{"formula": "clean Ru(0001)", "case": "surface Ru atom (bonded to 9 Ru, and to N of the adsorbate; 0.1 Å above the adsorbate-free surface's top heavy atom; one of 2 alike) beside intact adsorbed SiMe2(NMe2)2, coverage 0.99 per nm²", "xc": "r²SCAN on r²SCAN+rVV10 geometries", "Ru Bader charge (ground state) [e]": 0.07, "Bader charge on Ru in the core-hole state, including the charge of the hole [e]": -0.20}
{"formula": "bare, unpassivated (110) RuAl", "case": "surface Ru atom (bonded to 6 Al and 4 Ru, and to C and Si of the adsorbate; 0.2 Å above the adsorbate-free surface's top heavy atom) beside reacted SiHMe3 (split into C2H6Si (on Ru), H (on Ru) and CH3 (on Ru)), coverage 1.00 per nm²", "xc": "r²SCAN on r²SCAN+rVV10 geometries", "remark": "other products may be lower", "Ru Bader charge (ground state) [e]": -1.49, "Bader charge on Ru in the core-hole state, including the charge of the hole [e]": -1.41}